First-principles data

the (010) AlC4TiV2 surface (C2/m, no. 12) (7.4 Å thick film) was studied in r2SCAN, where its average nearest-neighbor distance equals 1.992 angstrom, its geometric slab thickness excluding atomic radii equals 6.130 angstrom and its minimum interatomic distance equals 1.906 angstrom.
the (100) AgMn2Pd6 surface (C2/m, no. 12) (16.4 Å thick film) was studied in r2SCAN (remark: not the ground state), where its average nearest-neighbor distance equals 2.693 angstrom, its geometric slab thickness excluding atomic radii equals 15.02 angstrom and its minimum interatomic distance equals 2.625 angstrom.
The (010) surface of Cd2HgZn2S5 (Cm) (7.9 Å film) was studied in HSE06, where its average nearest-neighbor distance equals 2.374 angstrom, its geometric slab thickness excluding atomic radii equals 6.538 angstrom and its minimum interatomic distance equals 2.272 angstrom.
Within r2SCAN, the (11-20) ordered Cd0.5Zn0.5Se surface (R3m, no. 160) (6.2 Å thick film) is found to have an average nearest-neighbor distance of 2.484 angstrom, a geometric slab thickness excluding atomic radii of 4.748 angstrom and a minimum interatomic distance of 2.382 angstrom.
the (11-20) OSiY surface (R-3m, no. 166) (7.5 Å thick film) was studied in r2SCAN, where its average nearest-neighbor distance equals 2.216 angstrom, its geometric slab thickness excluding atomic radii equals 5.782 angstrom and its minimum interatomic distance equals 2.151 angstrom.
the (010) Rh6Ti5V surface (Immm, no. 71) (10.3 Å thick film) was studied in r2SCAN, where its average nearest-neighbor distance equals 2.536 angstrom, its geometric slab thickness excluding atomic radii equals 9.790 angstrom and its minimum interatomic distance equals 2.462 angstrom.
Within r2SCAN, the (100) CeOsSi3 surface (I4mm, no. 107) (6.2 Å thick film) is found to have an average nearest-neighbor distance of 2.491 angstrom, a geometric slab thickness excluding atomic radii of 4.281 angstrom and a minimum interatomic distance of 2.286 angstrom.
Within PBEsol, the (100) CaCuMg surface (Pbcm, no. 57) (11.4 Å thick film) is found to have an average nearest-neighbor distance of 2.812 angstrom, a geometric slab thickness excluding atomic radii of 9.553 angstrom and a minimum interatomic distance of 2.705 angstrom.
the (10-10) BiIrY surface (P-62m, no. 189) (13.1 Å thick film) was studied in r2SCAN, where its average nearest-neighbor distance equals 2.823 angstrom, its geometric slab thickness excluding atomic radii equals 11.41 angstrom and its minimum interatomic distance equals 2.709 angstrom.
Within r2SCAN, the (110) AlCrMnTi surface (F-43m, no. 216) (8.4 Å thick film) (remark: doubtful) is found to have an average nearest-neighbor distance of 2.566 angstrom, a geometric slab thickness excluding atomic radii of 6.480 angstrom and a minimum interatomic distance of 2.487 angstrom.
Within r2SCAN, the (10-10) surface of V2ZnN (P63/mmc) (7.4 Å film) is found to have an average nearest-neighbor distance of 2.094 angstrom, a geometric slab thickness excluding atomic radii of 6.600 angstrom and a minimum interatomic distance of 1.930 angstrom.
Within r2SCAN, the (010) surface of La2PdNiCu (P21/m) (6.2 Å film) is found to have an average nearest-neighbor distance of 2.646 angstrom, a geometric slab thickness excluding atomic radii of 4.104 angstrom and a minimum interatomic distance of 2.430 angstrom.